rhombohedral GaN [#160] by r²SCAN → minimum optical phonon frequency ω_min at the Γ point (imaginary modes negative) 90.29 cm^-1, average high-frequency dielectric constant 5.478, direction-averaged n(0) 2.341, linear birefringence (e-ray index minus o-ray index) 0.015; vs measured: GaN (P63mc): electronic permittivity = 5.35; GaN (wurtzite, P63mc): refractive index = 2.4 (at 555 nm, 300 K)
tetragonal LaMn2AlGaB [#99] by SevenNet-0 (machine-learned potential) → minimum optical phonon frequency ω_min at the Γ point (imaginary modes negative) 85.16 cm^-1
cubic Rb2NaBaF6 [#225] by HSE06 → minimum optical phonon frequency ω_min at the Γ point (imaginary modes negative) -240.8 cm^-1
trigonal CdZn3Se3Te [#156] by optPBE-vdW → minimum optical phonon frequency ω_min at the Γ point (imaginary modes negative) 26.18 cm^-1
rhombohedral Mg3Zn4O7 [#160], (0001)-plane biaxial strain: +1% by r²SCAN → minimum optical phonon frequency ω_min at the Γ point (imaginary modes negative) 49.03 cm^-1, average high-frequency dielectric constant 3.634, direction-averaged n(0) 1.906
TaMnIrNi [Pmmm] by PBEsol → minimum optical phonon frequency ω_min at the Γ point (imaginary modes negative) 136.2 cm^-1
orthorhombic Zr2VB4 [#71], +2.4% (001) biaxial strain, out-of-plane dimension fixed by r²SCAN → minimum optical phonon frequency ω_min at the Γ point (imaginary modes negative) 168.0 cm^-1
tetragonal AgIn2AsS2 [#119] by PBEsol+D3 → minimum optical phonon frequency ω_min at the Γ point (imaginary modes negative) 36.12 cm^-1
rock-salt CaO [Fm-3m], -3% uniaxial strain along [110] by PBEsol → minimum optical phonon frequency ω_min at the Γ point (imaginary modes negative) 255.6 cm^-1
rhombohedral NbMoCN [#160], under an applied pressure of 10 GPa by r²SCAN → minimum optical phonon frequency ω_min at the Γ point (imaginary modes negative) 173.1 cm^-1
trigonal Mg3Cd2HgTe6 [#156] by r²SCAN → minimum optical phonon frequency ω_min at the Γ point (imaginary modes negative) 17.37 cm^-1
tetragonal Ta5Rh [#123], (001)-plane biaxial strain: +1% by PET-OMat-S (machine-learned potential) → minimum optical phonon frequency ω_min at the Γ point (imaginary modes negative) 63.59 cm^-1
monoclinic PbSnTeSe [#11], [100], [010] shear strain component = +3.6% by PET-OMat-S (machine-learned potential) → minimum optical phonon frequency ω_min at the Γ point (imaginary modes negative) -31.66 cm^-1
AgCdSn [I4mm] by PET-MAD-S 1.6 (machine-learned potential) → minimum optical phonon frequency ω_min at the Γ point (imaginary modes negative) 23.85 cm^-1
rhombohedral CdZn4Se2Te3 [#160], -2% uniaxial strain parallel to [1-100] by Stillinger-Weber (force field) → minimum optical phonon frequency ω_min at the Γ point (imaginary modes negative) 33.13 cm^-1
rhombohedral Re4S4Te3Se [#160], +1% (0001) biaxial strain, out-of-plane dimension fixed by PET-OMat-S (machine-learned potential) → minimum optical phonon frequency ω_min at the Γ point (imaginary modes negative) 92.86 cm^-1
YRh2Sn [I4/mmm], +3% shear strain between [110] and [001] by PBEsol → minimum optical phonon frequency ω_min at the Γ point (imaginary modes negative) 120.5 cm^-1
LiC2HO2 [P-1], +3% uniaxial strain along [100], other dimensions held by r²SCAN → minimum optical phonon frequency ω_min at the Γ point (imaginary modes negative) 108.4 cm^-1, average high-frequency dielectric constant 2.607, direction-averaged n(0) 1.615
trigonal Sr2MgTe3 [#164] by r²SCAN → minimum optical phonon frequency ω_min at the Γ point (imaginary modes negative) 59.54 cm^-1, average lattice thermal conductivity at room temperature 1.824 W/m·K, lattice contribution to the thermal conductivity normal to the c axis at room temperature 1.561 W/m·K, lattice thermal conductivity in the c direction at room temperature 2.351 W/m·K, direction-averaged lattice contribution to the thermal conductivity at room temperature with every element isotopically pure 1.841 W/m·K
rhombohedral BaBi2S4 [#166], using the SrBi2S4 cell parameters by LDA → minimum optical phonon frequency ω_min at the Γ point (imaginary modes negative) 40.37 cm^-1
Ag2HgSiS3Te [Cm] by PBEsol → minimum optical phonon frequency ω_min at the Γ point (imaginary modes negative) 20.96 cm^-1
B8 MgTe, +1.5% (0001) biaxial strain, out-of-plane dimension fixed by AM05 → minimum optical phonon frequency ω_min at the Γ point (imaginary modes negative) 89.92 cm^-1, average high-frequency dielectric constant 9.071, direction-averaged n(0) 3.012, linear birefringence (e-ray index minus o-ray index) 0.017
tetragonal Li2ClI [#122] by PBEsol → minimum optical phonon frequency ω_min at the Γ point (imaginary modes negative) 54.55 cm^-1, average high-frequency dielectric constant 3.026, direction-averaged n(0) 1.740, linear birefringence (e-ray index minus o-ray index) 0.009
triclinic AlGa3Te6 [#1] by r²SCAN → minimum optical phonon frequency ω_min at the Γ point (imaginary modes negative) 40.06 cm^-1
orthorhombic IrPt2 [#71] by PBEsol → minimum optical phonon frequency ω_min at the Γ point (imaginary modes negative) 108.7 cm^-1
In3O4I [P4/mmm] by MACE-MPA-0 (machine-learned potential) → minimum optical phonon frequency ω_min at the Γ point (imaginary modes negative) -85.27 cm^-1
CsRb2BiF6 [R3], +1% biaxial strain in the (0001) plane, other dimensions held by r²SCAN → minimum optical phonon frequency ω_min at the Γ point (imaginary modes negative) 60.87 cm^-1, average high-frequency dielectric constant 2.156, direction-averaged n(0) 1.468, linear birefringence (e-ray index minus o-ray index) -0.017
monoclinic ScBi2S4Br [#12] by BEEF-vdW → minimum optical phonon frequency ω_min at the Γ point (imaginary modes negative) 42.37 cm^-1
Sn3Si5 [R3m], at 4 GPa by PBEsol → minimum optical phonon frequency ω_min at the Γ point (imaginary modes negative) 42.16 cm^-1
rhombohedral Cd3ZnSeTe3 [#160], (10-10)-plane biaxial strain: -2.25% by SevenNet-0 (machine-learned potential) → minimum optical phonon frequency ω_min at the Γ point (imaginary modes negative) 21.94 cm^-1
orthorhombic BaAl2Se2Te2 [#66] by PET-OMAD-S (machine-learned potential) → minimum optical phonon frequency ω_min at the Γ point (imaginary modes negative) 26.02 cm^-1
monoclinic Sb3AlNAs3 [#8], (001)-plane biaxial strain: -1.5% by PBEsol → minimum optical phonon frequency ω_min at the Γ point (imaginary modes negative) 25.57 cm^-1